DFT results

## 3C-SiC:Te (F-43m, [Te] = 3.0×10²¹ cm⁻³, 6.25% of C sites), periodic array of neutral dopants, at the undoped r2SCAN lattice, no spin-orbit coupling
TASK on r2SCAN geometries results
remark: not checked against measurements
shift on doping of the lowest level into which the conduction band edge splits: -1.757 eV
spectral weight of the lowest level into which the conduction band edge splits: 31 %
shift on doping of the second-lowest level into which the conduction band edge splits: 0.118 eV
spectral weight of the second-lowest level into which the conduction band edge splits: 66 %

## amorphous In-Ga-Zn oxide (In:Ga:Zn = 1:3:6), O atom (bonded to 2 In, 1 Ga and 1 Zn; 3.26 Å from the defect) at an O vacancy (charge +2; the missing O was bonded to 1 In, 2 Ga and 1 Zn; nearest metals Zn at 2.3 Å, In at 2.6 Å, Ga at 2.8 Å, Ga at 2.9 Å and Ga at 3.1 Å)
DFT-r2SCAN results
remark: not checked against measurements; a learned potential made the glass; without the cell's charged background, about 0.2 eV higher per unit of positive charge; with the core hole its sign may differ
initial-state O 1s binding-energy shift (relative to its element's mean in the defect-free film): 0.60 eV
initial-state O 1s binding-energy shift (relative to the same atom without the defect): -0.07 eV

## Pb-doped Cu Σ5 (210)[001] symmetric tilt grain boundary (fcc), one solute atom per 0.86 nm²
DFT-r2SCAN results
remark: only its sign was checked against measurements
Rice-Wang change in the work of separation per solute atom (negative if embrittling) (solute at its most stable site on either fracture surface): -1.50 eV
change in the work of separation per area (solute at its most stable site on either fracture surface): -0.28 J/m²

## wurtzite-structure GaN with 25% of its cation sites occupied by Sc, (0001) film at +1% biaxial strain, one quasi-random Ga36Sc12N48 cell
r2SCAN+rVV10 results
mean Born effective charge of Ga (perpendicular to c): 2.70 e
mean Born effective charge of Ga (along c): 2.80 e
mean Born effective charge of Sc (perpendicular to c): 3.00 e
mean Born effective charge of Sc (along c): 3.35 e
mean Born effective charge of N (perpendicular to c): -2.78 e
mean Born effective charge of N (along c): -2.93 e

## gas-phase reaction SiH3(OtBu) → SiH3(OH) + Me2C=CH2
CCSD(T)//PBE0-D3(BJ) results
remark: not checked against measurements
reaction enthalpy at 298 K: 58.1 kJ/mol

## amorphous 4:1:1 indium-gallium-zinc oxide, Ga atom (bonded to 5 O; 3.96 Å from the defect) at an O vacancy (charge +2; the missing O was bonded to 2 In and 2 Zn; nearest metals In at 2.0 Å, Zn at 2.4 Å, In at 2.7 Å, Zn at 2.8 Å and In at 3.4 Å)
HSE06 on r2SCAN geometries results
remark: such values missed their lab check; a learned potential made the glass; includes a lasting rearrangement of the glass; the sign means little, as η is near 1
quadrupole coupling C_Q of ⁷¹Ga: 6.7 MHz

## bare wurtzite ZnO(10-10), ordered monolayer of the phosphonic acid C12H27O3P (R-PO(OH)2 → RPO3H* + H*, R = dodecyl, H* on a surface anion), 2.98 molecules per nm², 1 per cell
BEEF-vdW on rev-vdW-DF2 geometries results
remark: not checked against measurements; protons moved, so the layer isn't quite the equation's product
reaction energy per molecule (from the uncoated surface and the gas, negative if favourable): -3.50 eV

## the gas-phase abstraction Cu(acac)2 + OH → Cu(CH3C(O)CHC(CH2)O)(acac) + H2O, acac: acetylacetonate
PBE0-D3(BJ)//ωB97X-D3(BJ) results
remark: the same calculation in ωB97M-V missed its lab check on transition metals' reaction enthalpies
reaction enthalpy at 298 K: -97.8 kJ/mol

## MoO2Cl2-reacted AlN(0001) (N-H* → N-MoO2Cl*, HCl byproduct) with an initial termination of NH2 on 3/4 and NH3 on 1/4 of the top Al sites, reaction MoO2Cl* + H2 → MoHO2* + HCl, 1.00 nm² cell
HSE06-D3(BJ)//r2SCAN+rVV10 results
remark: not checked against measurements; the adsorbed by-product has given its proton to another atom; the polar slab has an unscreened field; the precursor's own reaction is doubtful; the reference surface relaxed to a lower form
reaction energy (from the separated reactants to the adsorbed products): 1.04 eV
desorption energy of the gaseous product: 0.66 eV

## amorphous 3:1:2 indium-gallium-zinc oxide, O atom (bonded to 3 In and 1 Ga; 3.36 Å from the defect) at an O vacancy holding two H (charge 0; as two H on metals; the missing O was bonded to 1 In, 1 Ga and 2 Zn; nearest metals Zn at 1.9 Å, Ga at 1.9 Å, Zn at 2.2 Å, In at 2.8 Å and Ga at 3.4 Å)
HSE06 on r2SCAN geometries results
remark: such values missed their lab check; a learned potential made the glass; the sign means little, as η is near 1
quadrupole coupling C_Q of ¹⁷O: -2.92 MHz

## ZnGaInO4 (space group P2/m), zinc-zinc pair (Zn_Ga–Zn_Ga), Ga and Zn ordered in rows, charge -1, spin 1/2, about Cs symmetry, nucleus: Zn with 4 O at 1.96 to 2.00 Å, 2.0 Å from the atom with the most spin
DD-PBE0 on HSE06 geometries results
quadrupole coupling eQVzz/h of ⁶⁷Zn: 10.6 MHz
net spin on the atom (in its Voronoi cell): 0.002 electrons

## aqueous [TiCl(H2O)5]³⁺, octahedral, singlet
B3LYP-D4/C-PCM with no outer waters results
O-H bond length of the most positive H: 0.977 Å
zero-point energy: 329.8 kJ/mol
coordination number of Ti: 6

## PdY (space group Cmcm)
TASK results
remark: not checked against measurements
ballistic conductance per area (across the (111) plane): 0.676 ×10¹⁵ S/m²
ballistic conductance per area (mean over all planes): 0.608 ×10¹⁵ S/m²

## Ir(EtCp)(cod) adsorbed on Ir(211), cod: 1,5-cyclooctadiene
detailed balance with unit sticking on optB88-vdW//rev-vdW-DF2 results
remark: the same calculation in rev-vdW-DF2 missed its lab check on binding energies
log10 of the desorption rate constant in s⁻¹ (200 °C): -24.4
log10 of the desorption rate constant in s⁻¹ (300 °C): -16.6
log10 of the desorption rate constant in s⁻¹ (400 °C): -11.1

## C2H2_ads on molybdenum (321)
RPBE//rev-vdW-DF2 results
remark: the same calculation in rev-vdW-DF2 missed its lab check on binding energies
harmonic free energy of adsorption at 10 Pa (200 °C): -1.92 eV
harmonic free energy of adsorption at 10 Pa (300 °C): -1.66 eV
harmonic free energy of adsorption at 10 Pa (400 °C): -1.40 eV

## dissociation of Rh(cyclo[C(CHCH3)CHCHCHCH])(COD)* into Rh(COD)* and cyclo[C(CHCH3)CHCHCHCH]* on the Rh(111) surface, cod: 1,5-cyclooctadiene
harmonic transition-state theory on rev-vdW-DF2 results
remark: this method missed its lab check on barriers
log10 of the forward rate constant in s⁻¹ (200 °C): 12.8
log10 of the forward rate constant in s⁻¹ (300 °C): 12.9
log10 of the forward rate constant in s⁻¹ (400 °C): 12.9
log10 of the backward rate constant in s⁻¹ (300 °C, per site at unit coverages): 6.1

## gaseous Ge(allyl)Me2, name: (allyl)dimethylgermanium
ωB97M-V//ωB97X-D3(BJ) results
remark: not checked against measurements
adiabatic ionization energy: 6.01 eV

## isolated P⁰–Sc⁰ atom pair, lowest electronic state found, relative to the separate atoms
scalar-relativistic CCSD(T) results
remark: not checked against measurements
interaction energy (2 Å apart): -1.927 eV

## zero-bias MIM junction of FE Hf0.5Zr0.5O2(111) (Pca2_1) with Ru(0001) on both sides, 6 cation planes thick, ordered alloy, hcp Ru strained to fit the film, abrupt single-domain model, polarization counted from cubic fluorite, with Al in place of all the outermost cations and 1/2 O removed for each outermost cation at its top interface, polarized away from the top interface
r2SCAN+rVV10 results
remark: not checked against measurements
out-of-plane zero-field polarization of the structure in the film's middle (counted from cubic fluorite): 32.8 μC/cm²
electric displacement field in the film's middle: 32.9 μC/cm²
out-of-plane strain in the film's middle (relative to the bulk at the same in-plane lattice): 0.1 %
mean out-of-plane polar cation-anion offset in the bulk: 0.17 Å

## hexagonal La2O3 with a bare (0001) surface, surface O atom (bonded to 6 La; 2.1 Å below the surface's top heavy atom; one of 9 alike)
r2SCAN on r2SCAN+rVV10 geometries results
remark: a little less sure, as it converged slowly
Bader charge of O (with the core hole, counting its charge): -0.87 e

## AlMo3 (space group Pm-3n), jump of one host Mo atom into a neighboring Mo vacancy, 2.47 Å jump with fractional vector 0.5, 0, 0
DFT-PBEsol results
remark: not checked against measurements
energy barrier: 1.53 eV

## free-standing HfO2 slab (parent phase: antipolar orthorhombic Pbca, orientation: (100), cation layers: 6), indexed on a 10.0 × 5.2 × 5.0 Å cell, with 1 × (O replaced by NH) on each face per 26 Å² cell
r2SCAN on r2SCAN+rVV10 geometries results
remark: not checked against measurements
surface energy (mean of both faces, relative to the crystal and free NH3 and H2O at 0 K): 2.8 J/m²
energy relative to the bulk monoclinic (P21/c) phase and free NH3 and H2O at 0 K: 809.4 meV per cation
energy of the crystal that it was cut from relative to the bulk monoclinic (P21/c) phase: 44.1 meV per cation
energy change from the bare film (per O replaced by NH, taking up NH3 and giving off H2O, negative if favorable): 1.125 eV

## gaseous BBrI, name: bromoiodoboron
CCSD(T)//ωB97X-D3(BJ) results
remark: not checked against measurements
vertical ionization energy: 8.02 eV
adiabatic electron affinity: 1.85 eV
anion vertical detachment energy: 2.65 eV

## tetragonal (P42/nmc) ZrO2:Ca with Ca at a cation-site fraction of 3.12% and compensating V_O at an O-site fraction of 1.56%, stress-free, one quasi-random Zr31CaO63 cell
r2SCAN+rVV10 results
remark: this method missed its lab check
energy relative to the polar Pca21 phase: 13.6 meV per formula unit

## C2HO4⁻ anion in water, singlet, protonated at carboxyl O; ligand, in any protonation state: oxalate
B3LYP-D4/C-PCM with no outer waters results
highest harmonic wavenumber: 3506 cm-1

## bare ruthenium(0001), reaction Ru(C6H6)(chd) → C12H13Ru* + H* (by C-H scission; Ru(C6H6)(chd) = (benzene)(1,3-cyclohexadiene)ruthenium) at a full inhibitor layer of butanethiol (bound by BuSH → C4H9S* + ½ H2; 5.7 per nm²), less one molecule per cell,, 1.57 nm² cell, gas at 10 Pa
transition-state theory on rev-vdW-DF2//r2SCAN+rVV10 results
remark: not checked against measurements; an unconfirmed saddle; assumes that the H is carried off; with estimated vibrations
log10 of the net rate per site in s⁻¹, ignoring competing reactions (150 °C): -12.9
log10 of the net rate per site in s⁻¹, ignoring competing reactions (250 °C): -10.6
log10 of the net rate per site in s⁻¹, ignoring competing reactions (350 °C): -9.1

## amorphous In-Ga-Zn oxide (In:Ga:Zn = 2:1:1), O atom (bonded to 4 In at 2.08 to 2.26 Å), defect-free, quenched sample 3
LAK on r2SCAN geometries results
remark: such values missed their lab check; a learned potential made the glass; the sign means little, as η is near 1
quadrupole coupling C_Q of ¹⁷O: -2.17 MHz

## isolated O⁰–Co⁰ atom pair, lowest electronic state found, relative to the separate atoms
scalar-relativistic MP2 results
remark: not checked against measurements
interaction energy (0.4 Å apart): 866.7 eV
interaction energy (0.45 Å apart): 601.4 eV
interaction energy (0.5 Å apart): 419.4 eV
interaction energy (0.6 Å apart): 212.4 eV
interaction energy (0.7 Å apart): 113.8 eV
interaction energy (0.8 Å apart): 63.50 eV

## amorphous Ga-Zn-O with Ga:Zn = 5:1, O atom (neighbours Ga at 1.81 Å (which has 4 O), Ga at 1.82 Å (4 O); 2.23 Å from the defect) at an O vacancy (charge +1; the missing O was bonded to 3 Ga; nearest metals Ga at 1.8 Å, Ga at 1.9 Å, Ga at 2.9 Å, Zn at 3.7 Å and Ga at 3.7 Å)
DFT-r2SCAN results
remark: not checked against measurements; a learned potential made the glass; this form is never the stable one in HSE06
isotropic ¹⁷O hyperfine coupling: -124 MHz
principal ¹⁷O hyperfine value (smallest in size): -114 MHz
principal ¹⁷O hyperfine value (middle in size): -116 MHz
principal ¹⁷O hyperfine value (largest in size): -141 MHz

## the aqueous cleavage of the Si-O bond of Si(C2H5)(OH)2-OSiH3 (a cluster model of a low-k film or a silane's monolayer) by H3PO4, 3 further explicit waters, etchant at 1 mol/L, an alternative to the lowest path found, associative path
ωB97M-V/SMD//B3LYP-D4 results
remark: this method missed its lab check
Gibbs energy barrier at 25 °C (largest rise from the reactants or any minimum reached first): 90.7 kJ/mol

## boron at the coincidence-lattice interface of rhodium (111) with the titanium-terminated (111) face of TiN, one solute atom per 1.00 nm², matched at 16:13 surface cells, rotated by 13.9°, TiN strained by -0.4% and -0.4%
DFT-PBEsol results
remark: not checked against measurements; an idealized interface, with no sites tried inside the TiN
segregation energy from an interstitial site in bulk Rh (negative if bound) (most stable site): -0.32 eV

## ZrN (space group Fm-3m), Mg on Zr's site at the coherent twin boundary through the cations on (111)
DFT-r2SCAN results
remark: not checked against measurements; the reference site may not be converged
segregation energy (on the site nearest the fault plane, negative if bound): 1.054 eV
segregation energy (on the lowest site near the fault, negative if bound): -0.049 eV
change in the fault energy per 1% of sites (estimated for a dilute random solution): 14.7 mJ/m²